DFT results

Calculations on orthorhombic Am4Pd3Au in Pmm2, No. 25 with r2SCAN (remark: One compound that might be among its lowest competing phases, Am10Pd21 (structure by analogy, space group C2/m, with 62 atoms in its primitive cell), went uncalculated, so the energy above the hull may be too low) yield a distance to the convex hull of 0.0 meV/atom.
Calculations on tetragonal Sc4CoAl3 in P4/mmm, No. 123 with r2SCAN yield a ratio of absorption cross-section to particle volume for a small sphere suspended in water at wavelengths of 400 to 700 nm of 13 μm²/μm³ and a ratio of absorption cross-section to particle volume for a small sphere suspended in water at wavelengths of 700 to 1350 nm of 4.0 μm²/μm³.